The etch step (*O)2SiF2 + HCl(g) + H2O(g) → (*O)SiClF2 + *OH + H2O(g) (HCl breaking the Si-O back bond, with H2O as the proton's relay) on (0001)-oriented α-quartz (SiO2) with 9.7 × 10¹⁴ geminal surface hydroxyls per cm² (simulation cell of 1.44 nm²) was studied in transition-state theory on HSE06-D3(BJ)//r2SCAN+rVV10 with a ωB97M-V cluster correction (remark: r2SCAN+rVV10 missed its lab check on barriers; a higher saddle may lie on the way; a proton is already shared or passed in the adsorbed state; the products lie above the transition state; the saddle covers only a later part of the step), where its log10 of the rate constant in s⁻¹ for reaction from the adsorbed state at 25 °C equals -16.7, its log10 of the rate constant in s⁻¹ for reaction from the adsorbed state at 250 °C equals -4.3 and its log10 of the rate constant in s⁻¹ for reaction from the adsorbed state at 600 °C equals 2.3.

Within r2SCAN molecular dynamics, a recoiling F atom in AlF3 (α-AlF3 structure, bonded to 2 Al, 176-atom cell at 0 K, kicked along [0.76 0.24 -1 0.91], 28° from pointing at a bonded neighbour, on a line that passes 0.7 Å from the F atom 5.0 Å ahead) (remark: not checked against measurements; from the kinematics of one head-on collision with a free atom) is found to have an E_min of Xe ions to transfer E_d (any surviving defect) of 101 eV and a threshold electron energy for any lasting knock-on damage of 300 keV.

Mn on Sn's site in rutile SnO2 in P42/mnm (neutral, 3 unpaired electrons, 1e20 defects/cm³, averaged over directions) was studied in PBEsol (partly with r2SCAN force constants) + T-matrix and Boltzmann transport (remark: the same calculation in r2SCAN missed its lab check; leaves out scattering by the defect's spin or reorientation), where its reduction in lattice thermal conductivity at 300 K equals 13 % and its excess thermal resistivity at 300 K equals 4.1 m K/kW.

a silicon vacancy close to the Si(001)/HfSiO4 interface (on the Si side, 1.8 Å from interface 1 (HfSiO4 on the top (001) face of Si), site with 4 Si nearest neighbors) was studied in HISS (remark: one site in one model; the defect moves or rebonds away from this site; includes a wider rearrangement of the stack; the same calculation in HSE06 missed its lab check), where its ε(+1/0) − E_VBM, Si equals 0.96 eV.

Within hybrid DFT (HSE06), a Hg_Hf center in monoclinic hafnium oxide (charge -1, spin 1/2, about C1 symmetry, nucleus: O with 3 Hf at 2.13 to 2.20 Å and 1 Hg at 2.36 Å, 2.66 Å from the atom with the most spin) is found to have a spin-up minus spin-down p occupation in the atom's PAW sphere of 0.077 electrons.

O on N's site next to a vacancy of Ga in wurtzite GaN in P63mc (net spin 2 μB at charge 0 and 1 μB at charge -1) was studied in hybrid DFT (HSE06) (remark: the spin is unsure; such energies were too low in their lab check), where its photon energy of vertical emission on electron capture at charge 0, if radiative equals 1.22 eV, its vertical photoionisation energy for electron release from charge state -1 equals 2.28 eV, its vertical optical emission energy, defect to valence band, charge -1 before capture equals 0.93 eV and its vertical absorption energy for exciting a valence band electron to the defect at charge 0 equals 2.00 eV.

gaseous GeMe3(acac) (name: (acetylacetonato)trimethylgermane) was studied in G0W0@ωB97X-D3(BJ)//ωB97X-D3(BJ), where its binding energy of occupied level 19, counted from the highest, with levels of like energy grouped equals 19.3 eV.

Within LC-ωPBE-D3(BJ)/SMD//B3LYP-D4, the aqueous reaction SiF3(NHCH3) + H2O → CH3(NH2) + SiF3(OH) (undissociated molecules at 1 mol/L in pure water, no explicit solvent) (remark: checked against only a few measurements) is found to have a ΔG at 25 °C of -33.9 kJ/mol.

Within r2SCAN+rVV10, perovskite SrTiO3 with 6 Pb for Sr in 8 formula units (one quasi-random cell, stress-free, space group P4mm) (remark: not checked against measurements) is found to have a fraction of O character at the top of the valence band of 0.66, a fraction of Pb character at the top of the valence band of 0.33 and a Ti character of the CBM of 0.97.

Pd solute in divanadium nitride (V2N) in P-31m, no. 162 (rich limits from the elemental reference phases or the onset of spontaneous vacancy formation, neglecting secondary compound phases) was studied in optB86b-vdW on r2SCAN geometries (remark: the same calculation in r2SCAN missed its lab check), where its activation energy for V-vacancy-mediated diffusion at equilibrium under V-rich conditions, referenced to the most stable site equals 5.10 eV and its equilibrium E_a for V-vacancy-assisted diffusion from the ground-state site, N-rich equals 3.45 eV.

Within DD-r2SCAN, a Mn_Al center in B3 aluminum arsenide (global-minimum configuration found for each charge state) (remark: not checked against measurements) is found to have a V_rel (q = -1, E_F = VBM) of 5.5 Å^3, a ΔV_rel (q = -1, E_F = E_C) of 8.5 Å^3, a biaxial strain coefficient of the formation energy ((001) plane, tensile strain positive) in charge state -1, Fermi energy at the valence-band maximum of -28 meV/% and a formation energy strain slope, uniaxial tension ∥ [110], q = -1, E_F − E_VBM = 0 of -14 meV/%.

the reaction 3 WOF4(g) + 3/2 CH3CH2I(g) → W(s) + 2 WF6(g) + 3 CO(g) + 3 H2(g) + 3/2 HI(g) was studied in r2SCAN+rVV10//rev-vdW-DF2 (remark: this method missed its lab check, putting depositions too far uphill), where its electronic reaction energy ΔE_r equals 7.53 eV, its free energy of reaction, ΔG_r, at 200 °C and a partial pressure of 1 bar for each gas equals 3.69 eV, its free energy of reaction, ΔG_r, at 300 °C and a partial pressure of 1 bar for each gas equals 3.06 eV and its free energy of reaction, ΔG_r, at 400 °C and a partial pressure of 1 bar for each gas equals 2.43 eV.

Within RPBE//rev-vdW-DF2, the surface reaction SiH3Cl* → SiH3* + Cl* on the (110) face of CsCl-type RuSi with mixed Ru–Si termination and 2.1 preadsorbed C(CH2)3 per nm² (0.97 nm² cell, tmm: trimethylenemethane) (remark: it may split as it lands; the barrier may be too high, as the path starts above the reactants' lowest state; the path may rise further; only an estimate, as no saddle converged) is found to have an E_a from the adsorbed reactant of 0.78 eV.

Within LAK on r2SCAN geometries, a Zn atom (bonded to 5 O at 1.90 to 2.34 Å) in a-InZnO (In:Zn = 1:1) (quenched sample no. 5, free of defects) (remark: such values missed their lab check; a learned potential made the glass) is found to have a ⁶⁷Zn quadrupole coupling C_Q (eQV_zz/h) of 23.4 MHz.

An ordered monolayer of the amine C10H6F17N (R-NH2 → RNH2*, R = 1H,1H,2H,2H-perfluorodecyl) on bare MgO(100) (3.25 molecules per nm², 2 per cell) was studied in rev-vdW-DF2 (remark: this kind of calculation missed its lab check; such changes were mostly too negative), where its surface-dipole contribution to the work function change on coating (vacuum-level step, no band bending) equals -0.80 eV.

Within RPBE + transition-state theory with a kT/h prefactor, an interfacial Ge dangling bond (Si₂Ge back-bonds) at SiO2 on unstrained Si0.5Ge0.5(001) (0.5 Å into the Si0.5Ge0.5 from interface 2, total charge 0, reaction: Ge• + H2O → Ge-OH + H) (remark: one path at one site in one model; the released atom ends up bonded, not free; not checked against measurements) is found to have a log10 of the ZPE-corrected forward rate constant in s⁻¹ at 125 °C of 1.6, a log10 of the ZPE-corrected forward rate constant in s⁻¹ at 400 °C of 6.4, a log10 k_−1 (k_−1 in s⁻¹, reverse step, ZPE-corrected) at 125 °C of 5.0 and a log10 k_−1 (k_−1 in s⁻¹, reverse step, ZPE-corrected) at 400 °C of 8.5.

Within hybrid DFT (HSE06), the N_O–V_Al center in theta-alumina (charge -2, spin 1, on the Al site with 4 O at a mean 1.77 Å and the O site with 3 Al at a mean 1.83 Å, about Cs symmetry, nucleus: O with 4 Al at 1.81 to 2.09 Å, 2.44 Å from the atom with the most spin) is found to have a spin-up minus spin-down p occupation in the atom's PAW sphere of 0.059 electrons.

Within r2SCAN+rVV10//rev-vdW-DF2, SiH3CH3(ads) on (Co,Si)-terminated CoSi(100) with CH2CHCH2(ads) already present at 3.4 nm⁻² (in-plane cell area 1.17 nm²) (remark: the same calculation in rev-vdW-DF2 missed its lab check on clean surfaces; the layer rearranges into a higher form than its reference, and a lower one may exist; the slab's lower magnetic state isn't used) is found to have an adsorption energy (negative values indicate binding) of -0.91 eV.

Within HISS, Zn on Y's site in cubic Y2O3 in Ia-3 (on the Y site with 6 O neighbours at a mean 2.28 Å, net spin 3 μB at charge +2 and 2 μB at charge +1, in a metastable form at charge +1) (remark: the same atoms are lower as another defect; the spin is unsure; the host also self-traps holes; such values missed their lab check) is found to have a vertical absorption energy for exciting a valence band electron to the defect at charge +2 of 2.45 eV.

Within PBE0-D3(BJ)//ωB97X-D3(BJ), WF6 + CH3CH2OH → W(CH3CH2O)F5 + HF (gas-phase protonolysis) (remark: the same calculation in ωB97M-V missed its lab check on transition metals' reaction enthalpies) is found to have a H(products) − H(reactants) at 298 K of -24.5 kJ/mol.

Nb diffusing interstitially in palladium silicide (Pd2Si) in P-62m, no. 189 was studied in DFT (r2SCAN), where its Q_B(Nb, TS) from Bader charge analysis equals 1.23 e, its magnetic moment of Nb at the transition state equals 0 Bohr magnetons, its relaxation volume ΔV_rel at the transition state equals 31.4 Å^3, its shortest Nb-Si interatomic distance at the saddle point equals 2.45 Å and its shortest Nb-Pd interatomic distance at the saddle point equals 2.49 Å.

Within r2SCAN+rVV10 with HSE06 band edges, interstitial Mn in alpha-As2Te3 in C2/m (with the pure elements as reservoirs) (remark: a lower state may be missing; not checked against measurements) is found to have a formation energy with the Fermi level at midgap of -0.33 eV and an equilibrium charge state for a mid-gap Fermi level of 2 e.

Mn_i in amorphous Al2O3 (charge +3 e, most stable site in each amorphous cell, cell-averaged) was studied in DFT (r2SCAN) (remark: this method missed its lab check; a learned potential made the glass), where its nearest-neighbor distance of Mn equals 1.85 Å.

Within rev-vdW-DF2, an ordered monolayer of the amine C10H6F17N (R-NH2 → RNH2*, R = 1H,1H,2H,2H-perfluorodecyl) on bare ZnO(10-10) in the wurtzite structure (2.98 × 10¹⁴ molecules/cm², 1 per cell) (remark: this kind of calculation missed its lab check; such changes were mostly too negative) is found to have a surface-dipole contribution to the work function change on coating (vacuum-level step, no band bending) of -0.80 eV.

Within DFT (r2SCAN), As on Ge's site next to C on Ge's site in diamond-cubic Ge in Fd-3m (net spin 1 μB at charge 0 and 0 μB at charge -1) (remark: the pair isn't bound at some charges) is found to have a configuration-coordinate difference ΔQ between the q = 0 and q = -1 equilibrium geometries of 1.34 amu^½ Å and a maximum displacement of any atom between the q = 0 and q = -1 geometries of 0.17 Å.

Within hybrid DFT (HSE06), Pd on Si's site in β-Si3N4 in P63/m (charge -3, spin 1/2, about C1 symmetry, nucleus: N with 3 Si at 1.72 to 1.77 Å, 4.73 Å from the atom with the most spin) is found to have a spin-up minus spin-down p occupation in the atom's PAW sphere of 0.006 electrons.

MoO2(acac)2* → MoO(acac)2* + O* on Mo(110) with 24.0 B/nm² preadsorbed (1.75 nm² cell, acac: acetylacetonate) was studied in optB88-vdW//rev-vdW-DF2 (remark: the same calculation in rev-vdW-DF2 missed its lab check on clean surfaces' barriers; the barrier may be too high, as the path starts above the reactants' lowest state; the search may have missed a lower arrangement of the layer; it binds differently on the clean surface), where its ΔE_TS relative to the clean surface (gas-phase reference for both) equals 4.02 eV.

An In atom (neighbours O at 2.05, 2.08, 2.12, 2.19 and 2.26 Å; nearest metal Zn at 3.04 Å; 2.79 Å from the defect) at an O vacancy (charge +2; the missing O was bonded to 2 In and 1 Ga; nearest metals In at 2.3 Å, Ga at 2.7 Å, In at 2.8 Å, Ga at 3.1 Å and Ga at 3.3 Å) in amorphous In-Ga-Zn-O (In:Ga:Zn = 1:4:1) was studied in HSE06 on r2SCAN geometries (remark: such values missed their lab check, which had only other elements; a learned potential made the glass), where its ¹¹⁵In quadrupole coupling C_Q (eQV_zz/h) equals 180 MHz and its asymmetry parameter of the nuclear quadrupole interaction equals 0.31.

Al(CH3)2Cl + CH3CH2OH → Al(CH3CH2O)(CH3)2 + HCl (gas-phase protonolysis) was studied in collision-limit rate theory on CCSD(T)//ωB97X-D3(BJ) (remark: the same calculation in ωB97M-V missed its lab check on rates; no saddle was found, and the real rate may be far lower), where its common logarithm of an upper bound on the second-order rate coefficient in cm³ molecule⁻¹ s⁻¹ at 100 °C in the infinite-pressure limit equals -13.9, its common logarithm of an upper bound on the second-order rate coefficient in cm³ molecule⁻¹ s⁻¹ at 200 °C in the infinite-pressure limit equals -13.2, its common logarithm of an upper bound on the second-order rate coefficient in cm³ molecule⁻¹ s⁻¹ at 300 °C in the infinite-pressure limit equals -12.7 and its common logarithm of an upper bound on the second-order rate coefficient in cm³ molecule⁻¹ s⁻¹ at 400 °C in the infinite-pressure limit equals -12.3.

Ga on Si's site next to interstitial C in 4H-SiC in P63mc (4H polytype, charge 0, spin 1/2, on the quasi-cubic site of Si, about Cs symmetry, nucleus: Si with 5 C at 1.84 to 1.98 Å, 1.97 Å from the atom with the most spin) was studied in r2SCAN on HSE06 geometries, where its local spin population from Voronoi analysis equals 0.044 electrons.

Within DFT (PBEsol), randomly placed Pd atoms on Al sites in Al3Sc in Pm-3m (2.9 per 100 lattice sites, or 4% of the Al sites) is found to have a density of 3.33 g cm⁻³ and a volume change relative to the perfect crystal with the same number of lattice sites (uncertainty at least 0.5 percentage points) of -0.5 %.

Within hybrid DFT (HSE06), a Cu_i center in zinc-blende cadmium telluride in F-43m, no. 216 (in the lowest-energy configuration along its migration path) (remark: a rival form or path lies close; not checked against measurements) is found to have a V_rel (q = +1, E_F = VBM) of 13.7 Å^3 and a ΔV_rel (q = +1, E_F = E_C) of 27.5 Å^3.